{"compound": "ilmenite-type sodium manganese trichloride", "system": "manganese-site iron, 1 in 6", "method": "PET-OMat-S (machine-learned potential)", "substitution energy [eV]": 1.37}
{"compound": "PdSn4", "space_group": "C2/m", "system": "Au substituting for Pd, 1 in 6", "method": "BEEF-vdW", "remark": "doubtful: it includes the strain energy of another functional's geometry", "substitution energy [eV]": 0.79}
{"compound": "Ti₅In₃", "space_group": "P6₃/mcm, No. 193", "system": "indium-site aluminum, 1 in 12", "method": "HSE06", "remark": "doubtful: it includes the strain energy of another functional's geometry", "substitution energy [eV]": -0.56}
{"compound": "Ta₃Nb₅C₄", "space_group": "P3m1, No. 156", "system": "tantalum-site tungsten (site 1 of 3), 1 in 12", "method": "PET-MAD-S 1.6 (machine-learned potential)", "substitution energy [eV]": 0.96}
{"compound": "CaScSe₂", "space_group": "P4/mmm, No. 123", "system": "calcium-site hafnium, 1 in 8", "method": "MACE-MPA-0 (machine-learned potential)", "substitution energy [eV]": 2.19}
{"compound": "Y₂IrRh", "space_group": "Fm3̄m, No. 225", "system": "iridium-site nickel, 1 in 8", "method": "LDA", "remark": "doubtful: it includes the strain energy of another functional's geometry", "substitution energy [eV]": 0.98}
{"compound": "CoSn₂ (cobalt distannide)", "space_group": "I4/mcm, No. 140", "system": "cobalt-site copper, 1 in 8", "method": "PET-OMat-S (machine-learned potential)", "substitution energy [eV]": 0.26}
{"compound": "V₃CrMn", "space_group": "C2/c, No. 15", "system": "manganese-site cadmium, 1 in 6", "method": "PBEsol", "substitution energy [eV]": 2.83}
{"compound": "Co₂AlSi₂", "space_group": "P3̄m1, No. 164", "system": "aluminum-site antimony, 1 in 6", "method": "r2SCAN", "substitution energy [eV]": 2.58}
{"compound": "Zr5S8", "space_group": "R-3m", "system": "Cl substituting for S (4-fold site), 1 in 32", "method": "HSE06", "remark": "doubtful: the cells may differ in a second way, such as a distortion that only some of them made, so their differences needn't come from the stated change", "substitution energy [eV]": -0.18}
{"compound": "Sr₆NbO₈", "space_group": "I4/mmm, No. 139", "system": "oxygen-site sulfur (6-fold site), 1 in 16", "method": "optPBE-vdW", "substitution energy [eV]": 3.27}
{"compound": "In5AlNP5", "space_group": "P1", "system": "C substituting for N, 1 in 4", "method": "MACE-MPA-0 (machine-learned potential)", "substitution energy [eV]": 1.56}
{"compound": "TeI₄ (tellurium tetraiodide)", "space_group": "P1̄, No. 2", "system": "tellurium-site selenium, 1 in 6", "method": "r2SCAN+D3(BJ)", "remark": "doubtful: it includes the strain energy of another functional's geometry", "substitution energy [eV]": 1.01}
{"compound": "epsilon-indium monoselenide", "system": "selenium-site beryllium (site 2 of 2), 1 in 16", "method": "r2SCAN+D3(BJ)", "remark": "doubtful", "substitution energy [eV]": 4.35}
{"compound": "ScCu₅Ga₇", "space_group": "Cm, No. 8", "system": "gallium-site zinc (next to 4 Cu, 9 Ga and 1 Sc), 1 in 14", "method": "r2SCAN+SOC", "remark": "doubtful: it includes the strain energy of another functional's geometry", "substitution energy [eV]": -0.09}
{"compound": "In₂Al₆As₃Sb₅", "space_group": "R3m, No. 160", "system": "antimony-site tellurium (site 5 of 5), 1 in 15", "method": "GAM", "remark": "doubtful: it includes the strain energy of another functional's geometry", "substitution energy [eV]": 0.50}
{"compound": "Au₃In₃BiSb₂", "space_group": "P3m1, No. 156", "system": "gold-site platinum (next to 4 In and 4 Sb), 1 in 12", "method": "PBEsol", "remark": "doubtful", "substitution energy [eV]": -0.88}
{"compound": "BaPdAlSi2", "space_group": "I-4m2", "system": "La substituting for Ba, 1 in 5", "method": "LAK", "remark": "doubtful: it includes the strain energy of another functional's geometry", "substitution energy [eV]": -1.38}
{"compound": "YCo₄Al", "space_group": "P6̄m2, No. 187", "system": "cobalt-site nickel (6-fold site), 1 in 24", "method": "MACE-MPA-0 (machine-learned potential)", "substitution energy [eV]": -0.17}
{"compound": "stannite Cu₂CdGeTe₄", "system": "copper-site magnesium, 1 in 8", "method": "PBEsol", "substitution energy [eV]": -0.87}
{"compound": "cubic Hf3N4", "space_group": "I-43d", "system": "Mg substituting for Hf, 1 in 24", "method": "HSE06", "remark": "doubtful: it includes the strain energy of another functional's geometry", "substitution energy [eV]": 5.70}
{"compound": "Ti8C4O3", "space_group": "C2/m", "system": "Si substituting for C (site 3 of 3), 1 in 8", "method": "r2SCAN", "substitution energy [eV]": 4.05}
{"compound": "2H-gallium(II) sulfide", "system": "gallium-site boron, 1 in 16", "method": "r2SCAN+D3(BJ)", "substitution energy [eV]": 1.62}
{"compound": "Si₆C₅Ge", "space_group": "Pm, No. 6", "system": "carbon-site nitrogen (site 3 of 5), 1 in 10", "method": "r2SCAN", "substitution energy [eV]": 0.15}
{"compound": "Ni₈AgCu₄Sn₃", "space_group": "Pmmm, No. 47", "system": "tin-site germanium (site 1 of 2), 1 in 6", "method": "r2SCAN", "substitution energy [eV]": -0.31}
{"compound": "FeAl₆", "space_group": "Cmcm, No. 63", "system": "aluminum-site cadmium (site 1 of 3), 1 in 24", "method": "LDA", "remark": "doubtful: it includes the strain energy of another functional's geometry", "substitution energy [eV]": 0.64}
{"compound": "UCuSb", "space_group": "P63/mmc", "system": "Ta substituting for U, 1 in 12", "method": "r2SCAN", "remark": "doubtful", "substitution energy [eV]": 2.15}
{"compound": "VSb₂Se₄", "space_group": "P1̄, No. 2", "system": "vanadium-site titanium (site 1 of 2), 1 in 4", "method": "HSE06", "remark": "doubtful: it includes the strain energy of another functional's geometry", "substitution energy [eV]": 0.30}
{"compound": "SnB₂O₃F₂", "space_group": "P31m, No. 157", "system": "tin-site lithium, 1 in 8", "method": "vdW-DF", "remark": "doubtful: it includes the strain energy of another functional's geometry", "substitution energy [eV]": 0.40}
{"compound": "Nb₃Rh", "space_group": "Pm3̄n, No. 223", "system": "rhodium-site nickel, 1 in 8", "method": "PBEsol", "substitution energy [eV]": 0.88}
{"compound": "CaY₂HfAs₄", "space_group": "P2/m, No. 10", "system": "hafnium-site vanadium, 1 in 4", "method": "PET-OMat-S (machine-learned potential)", "substitution energy [eV]": 2.59}
{"compound": "Ge5Si9C2", "space_group": "Pmm2", "system": "Ga substituting for Ge (next to 1 C), 1 in 20", "method": "PET-OMat-S (machine-learned potential)", "substitution energy [eV]": 0.18}